DFT results

Task: estimate the r2SCAN meta-GGA result for an In atom (bonded to 5 O at 2.04 to 2.17 Å) (the higher in coupling of 2 such) in amorphous indium-zinc oxide (2:1 In:Zn) (pristine structure from quench run 6) (remark: such values missed their lab check, which had only other elements; a learned potential made the glass).
Answer: nuclear quadrupole interaction constant C_Q(¹¹⁵In) 118 MHz and electric field gradient asymmetry parameter 0.40

Task: estimate the RPBE on r2SCAN geometries result for osmium substituting for ruthenium in RuTi (Pm-3m, #221) (remark: not checked against measurements).
Answer: Os impurity formation energy, referenced to bulk Os and bulk Ru 0.10 eV

Task: estimate the PBEsol on r2SCAN geometries result for an Ta atom occupying an Zr site in amorphous Cu50Zr50 (mean value over the sites sampled) (remark: not checked against measurements; a learned potential made the glass; only 1 site gave a value).
Answer: E_sub (vs. bulk Ta and bulk Zr) 0.70 eV

Task: estimate the RPBE//r2SCAN+rVV10 result for the reaction OMe* → H2C=O* + H* (ligand's decomposition on a metal; following MeOH → OMe* + H) on bare Ir(111) (1.02 nm² cell).
Answer: E_act 0.28 eV and activation energy of the reverse reaction 0.26 eV

Q: What does optB88-vdW//rev-vdW-DF2 give for cyclo[CH2CH2CH2CH2CH2] adsorbate on Al-terminated D023-ZrAl3(110) (remark: the same calculation in rev-vdW-DF2 missed its lab check)?
A: The adsorption energy E_ads (negative = bound) is -0.48 eV and the formation energy ΔEf with respect to gaseous CH4 and H2 is 3.00 eV.

Q: What does harmonic transition-state theory on optB88-vdW//rev-vdW-DF2 give for the loss of H from Rh(acac)(CO)2* to give Rh(CH3C(O)CHC(CH2)O)(CO)2* and H* on Rh(211) precovered by NH at 7.9 per nm² (1.78 nm² cell, acac: acetylacetonate) (remark: the same calculation in rev-vdW-DF2 missed its lab check on clean surfaces' barriers; may be too fast, as any rise to the separated fragments isn't counted)?
A: The log10 of the rate constant of the forward reaction in s⁻¹ at 200 °C is -4.7, the log10 of the rate constant of the forward reaction in s⁻¹ at 300 °C is -1.8, the log10 of the rate constant of the forward reaction in s⁻¹ at 400 °C is 0.3 and the log10 of the reactive sticking coefficient at 300 °C, neglecting site blocking by the layer is -2.7.

Q: What does LAK give for Si-for-Ta substitution in the TiN(001)/a-Ta2O5/TiN(001) stack (excess O: 5.2 nm⁻²) (interface #1, 2.7 Å from the electrode's outermost atomic layer, first shell of 1 N and 6 O, 8.6×10¹³/cm²) (remark: one site in one model; only its sign was checked against measurements)?
A: The shift in electron barrier height (positive if the EWF increases) is -0.15 eV.

Task: estimate the B3LYP-D4/C-PCM result for aqueous Ta-O scission with HF2⁻ as the etching species (TaO(OH)2-OTaO(OH)2 cluster for Ta2O5) (3 extra explicit H2O, [etchant] = 1 M, incoming ligand coordinates to the metal first) (remark: this method missed its lab check; the metal has fewer neighbors than in many solids, so may react far more easily than its film; the metal may hold too few waters; ωB97M-V's barriers on metals are below measured ones; forms with a further bridge, which can be much lower, were left out).
Answer: increase in Gibbs energy at 25 °C across the pair of points setting the barrier in ωB97M-V 63.0 kJ/mol